Crystal & Symmetry & Method & Result \\
\hline
ordered WSe0.5S1.5 & P-6m2 & r²SCAN+rVV10 & effective mass of holes in the a–b plane 0.64 m0; hole eff. mass (c direction) 1.1 m0 \\
C6H4O2NCl & P-1 & r²SCAN+rVV10 & hole mass 21° off the (010) normal 6.2 m0; hole mass mh at 10 degrees from [011] 10 m0; hole mass mh at 22 degrees from [10−1] 39 m0 \\
CsTlY2S4 & P-6m2 & r²SCAN+rVV10 & effective mass of holes in the a–b plane 1.6 m0; hole eff. mass (c direction) 0.49 m0 \\
C22H24N4O4Zn & P-1 & r²SCAN+rVV10 & effective hole mass mh parallel to [110] 3.3 m0; hole mass mh at 21 degrees from [1−11] 10 m0 \\